Calculated properties

Cr3Si-type trimolybdenum silicide, Cu_{Mo}, 1 of 24 replaced by DFT (PBEsol) -> near-Fermi-level density of states (DOS, window half-width ≈ 0.4 eV) 0.514 states/eV per atom
Ca4La3YIr4Zn4 (No. 5) by HSEsol+SOC -> near-Fermi-level density of states (DOS, window half-width ≈ 0.4 eV) 0.529 states/eV per atom
Co2PtNiAl4 (No. 166), neutral Va_{Co}, cell size N_atoms = 32 by DFT (PBEsol) -> near-Fermi-level density of states (DOS, window half-width ≈ 0.4 eV) 0.489 states/eV per atom, spin polarization near the Fermi level -11.03 %, net magnetic moment of the simulation cell (spin only) 3.35 μ_B, maximum site-projected spin moment 0.488 μ_B
TiIr2Ga (I4/mmm) by r2SCAN+SOC -> near-Fermi-level density of states (DOS, window half-width ≈ 0.4 eV) 0.264 states/eV per atom
ordered Hf0.5Ti0.5Nb0.5Ta0.5C2 (No. 2) by r2SCAN+SOC -> near-Fermi-level density of states (DOS, window half-width ≈ 0.4 eV) 0.277 states/eV per atom
ordered Hf0.5Zr0.5Se1.5Te0.5 (No. 164), neutral Va_{Hf}, cell size N_atoms = 36 by rev-vdW-DF2 -> near-Fermi-level density of states (DOS, window half-width ≈ 0.4 eV) 0.382 states/eV per atom
IrGe2 (No. 12), neutral Va_{Ge} (site 3 of 3), cell size N_atoms = 36 by hybrid DFT (HSE06) -> near-Fermi-level density of states (DOS, window half-width ≈ 0.4 eV) 0.314 states/eV per atom
ordered Sn0.6Ge0.1Si0.3 (No. 160), neutral Va_{Si} (next to 3 Si and 1 Sn), cell size N_atoms = 30 by TPSS -> near-Fermi-level density of states (DOS, window half-width ≈ 0.4 eV) 0.254 states/eV per atom
Sr2UCoO6 (No. 225) by DFT (r2SCAN) (remark: doubtful) -> near-Fermi-level density of states (DOS, window half-width ≈ 0.4 eV) 0.494 states/eV per atom, spin polarization near the Fermi level -64.49 %, Γ-point frequency of the computational cell's topmost phonon branch 600.0 cm⁻¹
CaY2ZrAs4 (No. 10), Se_{As} (next to 1 Ca, 3 Y and 2 Zr), 1 of 16 replaced by HISS -> near-Fermi-level density of states (DOS, window half-width ≈ 0.4 eV) 0.101 states/eV per atom
Zr4NbN5 (No. 166), neutral Va_{Zr} (site 2 of 2), cell size N_atoms = 30 by DFT (r2SCAN) -> near-Fermi-level density of states (DOS, window half-width ≈ 0.4 eV) 0.310 states/eV per atom
LaTa6Sn6 (P6/mmm), neutral Ta vacancy, 26-atom cell by r2SCAN+SOC -> near-Fermi-level density of states (DOS, window half-width ≈ 0.4 eV) 0.460 states/eV per atom
HfWSi (Pnma), Ir substituting for W, 1 in 8 by DFT (LDA) -> near-Fermi-level density of states (DOS, window half-width ≈ 0.4 eV) 0.487 states/eV per atom
CaTi2IrO8 (No. 65), neutral O_{i}, cell size N_atoms = 24 by DFT (PBEsol) -> near-Fermi-level density of states (DOS, window half-width ≈ 0.4 eV) 0.419 states/eV per atom
V5Al2C3 (No. 166), neutral Va_{C} (site 1 of 2), cell size N_atoms = 40 by r2SCAN+D3(BJ)-ATM -> near-Fermi-level density of states (DOS, window half-width ≈ 0.4 eV) 0.523 states/eV per atom
Mg2VO4 (No. 227), Cl_{O}, 1 of 16 replaced by PBEsol+U -> near-Fermi-level density of states (DOS, window half-width ≈ 0.4 eV) 0.150 states/eV per atom, spin polarization near the Fermi level 100 %, net magnetic moment of the simulation cell (spin only) 5 μ_B, maximum site-projected spin moment 1.840 μ_B
Mg3HfZr12 (No. 123), neutral Hf_{Mg} (site 2 of 2), cell size N_atoms = 32 by r2SCAN-L -> near-Fermi-level density of states (DOS, window half-width ≈ 0.4 eV) 1.198 states/eV per atom
Ca2Ni2Zn (No. 71), neutral Va_{Ni}, cell size N_atoms = 40 by DFT (r2SCAN) -> near-Fermi-level density of states (DOS, window half-width ≈ 0.4 eV) 0.532 states/eV per atom
RaCoTeO6 (No. 149), neutral O_{i}, cell size N_atoms = 27 by mBEEF -> near-Fermi-level density of states (DOS, window half-width ≈ 0.4 eV) 0.199 states/eV per atom, spin polarization near the Fermi level -89.81 %, net magnetic moment of the simulation cell (spin only) 5 μ_B, maximum site-projected spin moment 1.206 μ_B
NbW6Mo (No. 123), Sc_{Nb}, 1 of 4 replaced by vdW-DF2 -> near-Fermi-level density of states (DOS, window half-width ≈ 0.4 eV) 0.447 states/eV per atom
Sn3Te2S2 (P-1), Sb substituting for Te, 1 in 10 by rev-vdW-DF2 -> near-Fermi-level density of states (DOS, window half-width ≈ 0.4 eV) 0.371 states/eV per atom
ThSi2-type yttrium disilicide (No. 141) by hybrid DFT (HSE06) -> near-Fermi-level density of states (DOS, window half-width ≈ 0.4 eV) 0.323 states/eV per atom
HfPtSe2Te2 (No. 164), Bi_{Te}, 1 of 8 replaced by BEEF-vdW -> near-Fermi-level density of states (DOS, window half-width ≈ 0.4 eV) 0.277 states/eV per atom
Ag9Zn2Al (P4/mmm), neutral Ag vacancy (site 1 of 4), 24-atom cell by r2SCAN+D3(BJ)-ATM (remark: doubtful) -> near-Fermi-level density of states (DOS, window half-width ≈ 0.4 eV) 0.261 states/eV per atom
Sn4SbP2 (No. 166), Bi_{Sn} (6-fold site), 1 of 16 replaced by DFT (r2SCAN) -> near-Fermi-level density of states (DOS, window half-width ≈ 0.4 eV) 0.303 states/eV per atom
ScTiAl6 (P4/mmm) by v2-sregTM -> near-Fermi-level density of states (DOS, window half-width ≈ 0.4 eV) 0.434 states/eV per atom
LiMn3Pt4Sn4 (No. 215) by DFT (LDA) -> near-Fermi-level density of states (DOS, window half-width ≈ 0.4 eV) 0.643 states/eV per atom, spin polarization near the Fermi level -23.33 %, maximum site-projected spin moment 3.559 μ_B
VNbCSn (No. 187), neutral Va_{Nb}, cell size N_atoms = 32 by r2SCAN+rVV10 -> near-Fermi-level density of states (DOS, window half-width ≈ 0.4 eV) 0.642 states/eV per atom
ScHf4In5 (P4/mmm), neutral In-on-Sc antisite, 40-atom cell by DFT (r2SCAN) -> near-Fermi-level density of states (DOS, window half-width ≈ 0.4 eV) 0.561 states/eV per atom
Mn2Fe5Co (I4/mmm), Ru substituting for Co, 1 in 4 by DFT (PBEsol) -> near-Fermi-level density of states (DOS, window half-width ≈ 0.4 eV) 1.210 states/eV per atom, spin polarization near the Fermi level 31.77 %, net magnetic moment of the simulation cell (spin only) 59.04 μ_B, maximum site-projected spin moment 2.133 μ_B
Nb5AlSn2 (No. 15), Hf_{Nb} (15-fold site), 1 of 20 replaced by hybrid DFT (HSE06) (remark: doubtful: the cells may differ in a second way, such as a distortion that only some of them made, so their differences needn't come from the stated change) -> near-Fermi-level density of states (DOS, window half-width ≈ 0.4 eV) 0.445 states/eV per atom
PtAuAg2 (Pmm2), Zn substituting for Ag (next to 6 Ag, 4 Au and 2 Pt), 1 in 16 by N12 -> near-Fermi-level density of states (DOS, window half-width ≈ 0.4 eV) 0.365 states/eV per atom